{"formula": "B20 CrGe", "sg": "P213", "xc": "HSE12", "D(E) averaged from about 0.2 eV below to about 0.2 eV above E_F [states/eV per atom]": 0.436, "spin polarization ratio near the Fermi energy [%]": -23.23, "largest local spin magnetic moment μ_spin [μB]": 3.758}
{"formula": "LuScAu2O6", "sg": "P2/m", "case": "+3% biaxial strain in the (100) plane", "xc": "r²SCAN", "maximum distance from O to its first-shell neighbors [Å]": 2.181, "out-of-plane strain normal to (100) [%]": -1.546}
{"formula": "orthorhombic Sr4AlGa3O10", "sg": "Fmm2, no. 42", "xc": "r²SCAN", "remark": "doubtful", "hole effective mass m_h* harmonically averaged over directions [m_e]": 1.467}
{"formula": "trigonal Sn3Ge8Pb", "sg": "P3m1, no. 156", "case": "-0.75% biaxial strain in the (11-20) plane", "xc": "GFN1-xTB (tight binding)", "remark": "without LO-TO splitting", "ω_max(Γ) [cm^-1]": 242}
{"formula": "MoW2Ru3Ni6", "sg": "C2/m", "xc": "vdW-DF", "remark": "doubtful: it includes the strain energy of another functional's geometry", "mixing enthalpy with respect to P4/mmm WRuNi2 and P4/mmm MoRuNi2 [meV atom⁻¹]": -0.525}
{"formula": "Rb3Cr3Se5S", "sg": "Cm", "xc": "PBEsol+DMFT", "calculated band gap [eV]": 1.33}
{"formula": "tetragonal Au2AgIn2Sn", "sg": "P-4m2, no. 115", "xc": "PET-OMat-S (machine-learned potential)", "compression modulus [GPa]": 61}
{"formula": "tetragonal Sr3ZnO4", "sg": "I-42m, no. 121", "xc": "r²SCAN", "calculated density [g/cm³]": 4.903, "average nearest-neighbour interatomic distance [Å]": 2.174, "a [Å]": 5.989, "cell length c [Å]": 7.407, "mean Sr-site bond distance (CN = 4) [Å]": 2.428}
{"formula": "rhombohedral Mg2AuCu3", "sg": "R-3m, no. 166", "xc": "LDA", "average volume per atom [Å^3/atom]": 14.5}
{"formula": "monoclinic In2Te5 (diindium pentatelluride)", "sg": "C2/m, no. 12", "xc": "r2SCAN+D3(BJ)", "calculated direct gap E_g,dir [eV]": 1.307}
{"formula": "orthorhombic Sn2CN4", "sg": "Aea2, no. 41", "xc": "LAK", "calculated direct gap E_g,dir [eV]": 2.418}
{"formula": "Ti3B2", "sg": "P4/mbm", "case": "on the lattice of V3B2", "xc": "GGA-PBEsol", "D(E) averaged from about 0.2 eV below to about 0.2 eV above E_F [states/eV per atom]": 0.919}
{"formula": "orthorhombic HfTi3C2N2", "sg": "Pmmm, no. 47", "xc": "PET-MAD-S 1.6 (machine-learned potential)", "average volume per atom [Å^3/atom]": 10.5}
{"formula": "rhombohedral RaPdI6", "sg": "R-3m, no. 166", "xc": "optB86b-vdW", "formation energy per atom [eV atom⁻¹]": -1.10}
{"formula": "rhombohedral LiScAlBiO6", "sg": "R3, no. 146", "case": "+3% uniaxial strain along [1-100], other dimensions held", "xc": "r²SCAN", "total energy per atom referenced to zero strain [meV atom⁻¹]": 7.326, "uniaxial stress (tension positive) [GPa]": 6.946}
{"formula": "rhombohedral GaS (gallium monosulfide)", "sg": "R-3m, no. 166", "case": "+2.25% shear strain between [11-20] and [0001]", "xc": "HSE06+D3", "average nearest-neighbour interatomic distance [Å]": 2.329, "min. S–1NN distance [Å]": 2.329, "maximum distance from S to its first-shell neighbors [Å]": 2.330}